Simulation summary

We ran BLYP on RuSn<sub>2</sub> in I4/mcm, No. 140 and found that its computed band-gap energy is 0.00 eV. We ran DFT-r2SCAN on Rh<sub>12</sub>TiAl<sub>3</sub> in Fmm2, No. 42 and found that its mean atomic volume is 13.8 Å3/atom. We ran DFT-r2SCAN on TiRuPtAl in P4mm, No. 99 and found that its a is 3.142 angstrom and its c-axis lattice parameter is 5.852 angstrom. When ordered SnS<sub>1.6</sub>Se<sub>0.4</sub> in C2/m, No. 12 is calculated with r²SCAN+D3(BJ)-ATM (remark: doubtful: the k-points may have missed a band edge, or a crossing of bands), the conduction-band effective mass is 0.43 m₀. When a (100) film of Hf2Co2In (about 7 Å thick (on the ordered crystal's own axes), with Ir for the outermost Co) is calculated with DFT-PBEsol, the mean density of states in a window of roughly ±0.2 eV centred on E<sub>F</sub> is 0.760 states/eV per atom. We ran DFT-HSE06 on Cr substituting for Mn in MnCoO4 in Imma (1 in 4) and found that its total spin moment per cell is 15 Bohr magnetons and its largest atomic spin magnetic moment is 3.011 Bohr magnetons. When a neutral Te vacancy (site 2 of 2) in Pt3S2Se2Te2 in Cm (36-atom cell) is calculated with r²SCAN+D3(BJ), the average outward breathing displacement of the defect's nearest neighbours is -0.016 angstrom and the maximum displacement of a host atom from its unrelaxed position is 0.138 angstrom. When Ta substituting for Sc (TaSc) (site 1 of 2) in Sc<sub>6</sub>SnSe<sub>5</sub> in C2/m, No. 12 (site fraction 1/24) is calculated with optPBE-vdW (remark: doubtful: it includes the strain energy of another functional's geometry), the energy of substitution is 3.60 eV. When a neutral Al-on-Cu antisite (next to 8 Al and 4 Pt) in Pt3Cu2Al3 in P4mm (32-atom cell) is calculated with HSEsol, the mean density of states in a window of roughly ±0.4 eV centred on E<sub>F</sub> is 0.291 states/eV per atom. We ran optB86b-vdW on Be substituting for Mg in AlB2-type MgB2 in P6/mmm (1 in 24) and found that its mean density of states in a window of roughly ±0.4 eV centred on E<sub>F</sub> is 0.216 states/eV per atom. We ran DFT-r2SCAN on the (100) surface plane of MgRu<sub>2</sub>Sn<sub>2</sub> in P4/mbm, No. 127 (thickness t = 11.2 Å) and found that its E<sub>surf</sub> is 1.81 J m-2. When the (110) surface plane of NbRhAu in I4mm, No. 107 (thickness t = 7.1 Å) is calculated with MGGAC, the workfunction is 4.84 eV. When a neutral Sn vacancy (next to 6 S) in a sheet of TaSn3S6Se2 (36-atom cell) is calculated with DFT-r2SCAN (remark: doubtful), the workfunction is 6.38 eV. When the (110) surface plane of CsUAuTe<sub>3</sub> in Cmcm, No. 63 (thickness t = 4.2 Å) is calculated with DFT (LDA) (remark: doubtful: it includes the strain energy of another functional's geometry), the E<sub>surf</sub> is 0.57 J m-2. We ran MACE-MPA-0 (machine-learned potential) on Ba6Pd2Zn in P-31m and found that its lowest optical phonon frequency at Γ (imaginary shown as negative) is 37.02 cm^-1. We ran DFT-r2SCAN on the (0001) surface plane of RhZn<sub>2</sub>Ga in P6<sub>3</sub>/mmc, No. 194 (thickness t = 11.9 Å) (remark: doubtful) and found that its workfunction is 4.24 eV.